Simulation summary

Task: estimate the r2SCAN result for a Zn atom (bonded to 5 O; 3.52 Å from the defect) at an O vacancy (charge 0; the missing O was bonded to 2 In and 2 Zn; nearest metals In at 1.4 Å, Zn at 2.0 Å, Zn at 2.0 Å, Zn at 3.3 Å and Ga at 3.3 Å) in a-InGaZnO$_4$ obtained at a quenching rate of 270 K ps⁻¹ (remark: not checked against measurements; a learned potential made the glass; the structure isn't a minimum in HSE06; includes a lasting rearrangement of the glass; with the core hole its sign may differ).
Answer: Zn 1s BE shift (initial state only) vs. mean Zn BE of the defect-free film -0.15 eV and change in the atom's initial-state Zn 1s binding energy on introducing the defect -0.18 eV